Simulation summary

[TM] Ru5AuGa6(001) (Immm, no. 71), 6.4 Å film (remark: doubtful: it includes the strain energy of another functional's geometry): surface energy = 2.24 J/m²
[r2SCAN+D3(BJ)] BaO3(010) (Aea2, no. 41), 3.6 Å film: surface energy = 0.54 J/m²
[EAM (force field)] Ta6Mo(001) (I4/mmm, no. 139), 11.5 Å film: surface energy = 2.33 J/m²
[r2SCAN meta-GGA] NiAl6 (R-3), (11-20) surface, 11.0 Å film: surface energy = 1.05 J/m²
[DFT (PBEsol)] VRu3(10-10) (P63/mmc, no. 194), 9.3 Å film: surface energy = 2.72 J/m²
[DFT (PBEsol)] Co7Ga3(010) (C2/m, no. 12), 8.1 Å film: surface energy = 2.02 J/m²
[r2SCAN meta-GGA] MoIr5(110) (C2/m, no. 12), 10.4 Å film: surface energy = 3.32 J/m²
[DFT (PBEsol)] IrSb2(010) (P21/c, no. 14), 9.8 Å film: surface energy = 1.27 J/m²
[r2SCAN+SOC] MgYRh(10-10) (P-62m, no. 189), 6.3 Å film (remark: doubtful: it includes the strain energy of another functional's geometry): surface energy = 1.27 J/m²
[MACE-MPA-0 (machine-learned potential)] Pu2Rh2In(100) (P4/mbm, no. 127), 7.4 Å film: surface energy = 1.16 J/m²
[TM] Pb4SnS2Se3(010) (Cm, no. 8), 4.2 Å film (remark: doubtful: it includes the strain energy of another functional's geometry): surface energy = 0.29 J/m²
[HSE06 hybrid DFT] Pd2Au2Cu(110) (C2/m, no. 12), 14.1 Å film (remark: doubtful: it includes the strain energy of another functional's geometry): surface energy = 1.37 J/m²